crystal; case; method; remark; result
otherwise H-covered Si(001)-2×1; "band of the Si-Cl stretch of Cl bonded to Si (one mode per cell) at the reacting site before the step Cl* + H* → HCl(g) (with one atom from each of two neighbouring top atoms that aren't dimerised (SiH-Cl and GeH-H); each site atom also has an outer H), 2.4 nm² cell"; rev-vdW-DF2; -; mean bond distance of the stretching bonds 2.091 angstrom
α-cristobalite SiO2(101) with 4.9 single silanols per nm²; "band of the Si-O stretch of O bonded to Hf and Si (mixed with the Hf-O stretch of O bonded to Hf and Si; one mode per cell) at the reacting site after the step O-H* + Hf(MeCp)2Me(OMe) → O-Hf(MeCp)Me(OMe)* + MeCpH, 1.6 nm² cell"; r²SCAN+rVV10; the product may have lower forms; "mean bond distance of the stretching bonds 1.598 angstrom; Cartesian force constant of the bonded pair projected onto the bond axis 27.6 eV/Å²; proportion of the band due to the named motion 69 %"